First-principles data

Formula; Symmetry; Method; Remark; Softest optical mode frequency at q = 0 (negative if unstable) [cm⁻¹]
TaRu3Co2Al4; Amm2, #38; r2SCAN; -; 95.81
Y3Sb2S; P-3m1, #164; PBEsol; -; 88.79
Co4NiCu; P3m1, #156; EAM (force field); -; 64.19
B3NPAs; Cm, #8; PET-MAD-S 1.6 (machine-learned potential); -; 151.0
CrAlSe3; P21/m, #11; rVV10; -; 38.54
L12 Pd3Cu; -; PET-OMAD-S (machine-learned potential); -; 149.3
SrIrCoB2; I-4m2; PBEsol; -; 105.6
CuAsTe3; Cmc21; MACE-MPA-0 (machine-learned potential); -; 12.45
FeCoNi3; I4mm, #107; PET-OMat-S (machine-learned potential); -; 106.1
Mg3Y3Pd2Au; P-62m, #189; PBEsol; -; 74.55
Mg3La2Pd2; C2/m, #12; PBEsol; -; 62.61
Cs2SnBr4I2; I4/mmm, #139; PET-OMat-S+D3(BJ) (machine-learned potential); -; 17.12
Y2IrNi; P21/m, #11; PBEsol; -; 67.24
MnGa12; Im-3, #204; r2SCAN; doubtful; 54.17
Hg2Zn3Se4Te; Imm2; MACE-MPA-0 (machine-learned potential); -; 11.13
AgCu4Al3; P3m1, #156; SevenNet-0 (machine-learned potential); -; 40.16